First-principles data

| formula | theory | remark | adatom hop rate per path along the easy diffusion direction at 25 °C [s⁻¹] | adatom hop rate per path along the easy diffusion direction at 100 °C [s⁻¹] | adatom hop rate per path along the easy diffusion direction at 250 °C [s⁻¹] | adatom hop rate per path along the easy diffusion direction at 400 °C [s⁻¹] |
|---|---|---|---|---|---|---|
| single W adatom on one layer of pseudomorphic Rh on Ru(0001) | transition-state theory on PBEsol with r2SCAN+rVV10's prefactor | not checked against measurements; the added element's arrangement is assumed | 680 | 59000 | 9.4e+06 | 1.6e+08 |
| a single Co adatom on one layer of pseudomorphic Ta on Mo(110) | transition-state theory on r2SCAN+rVV10 | not checked against measurements; functionals disagree on its spin; the added element's arrangement is assumed | 240000 | 6e+06 | 2.4e+08 | 1.8e+09 |